Calculations on AgPHSF (P21/c) with DFT-r2SCAN yield a magnetic moment per atom of 0.00 μB/atom.
With DFT-r2SCAN, we obtain for the (110) surface of Ce2ThO6 (Immm) a surface energy γ of 0.89 J m⁻².
Calculations on trigonal Si2C2O3F6 (P321) with DFT-HSE06 yield a calculated E_gap of 8.06 eV.
Calculations on Zn2PtO4 (Imma) with DFT-HSE06 yield an atomic volume of 11.2 Å³ per atom.
Calculations on tetragonal copper magnesium indium telluride CuMg2InTe4 (I-42m) with DFT-r2SCAN yield a formation energy per atom of -0.69 eV per atom.
Calculations on Pr3Si2B15 (Pmma) with DFT-PBEsol yield a volumetric mass density of 4.73 g cm⁻³, a decomposition energy (negative if stable) of 23 meV per atom and a DOS at EF of 0.14 per eV per atom.
Calculations on trigonal strontium bismuth iron oxide Sr2Bi3FeO12 (P-31m) with DFT-r2SCAN yield a site magnetic moment (max.) of 2.34 Bohr magnetons, a μ_0M_s of 0.00 T and a ferromagnetic stabilization energy relative to the lowest competing magnetic order of -2.5 meV per magnetic atom.
With DFT-r2SCAN, we obtain for a tetragonal Ta4BeSi3As4(001) slab (P-4m2) a DFT-r2SCAN adsorption energy of atomic fluorine of -0.04 eV.
Calculations on AgAl5Te8 (P-42m) with HSE06 with spin-orbit coupling where it matters, at 300 K yield a hole density-of-states effective mass (HSE06) of 2.23 mₑ.
With DFT-r2SCAN, we obtain for Sc2Be17 (R-3m) a calculated E_gap of 0.00 eV.
With r2SCAN+rVV10, we obtain for tetragonal strontium palladium oxide Sr4PdO5 (I4/m) (no spin) an atomic volume of 15.7 Å³ per atom.
Calculations on the (101) surface of YNiSn (Pnma) with DFT-r2SCAN (remark: on (101), with the saddle 0.48 eV below the gas) yield a r2SCAN NH3(g) dissociative chemisorption barrier of 0.00 eV.